Calculated properties

| compound | system | theory | remark | mean length of the stretching bonds [Å] |
|---|---|---|---|---|
| α-cristobalite SiO2(101) with 4.9 single silanols per nm² | band of the O-H stretch of weakly hydrogen-bonded OH bonded to Si (the highest in wavenumber of 3 such; one mode per cell) at the reacting site after the step O-H* + HfI4 → O-HfI3* + HI, 1.6 nm² cell | GGA-PBEsol | the product may have lower forms | 0.977 |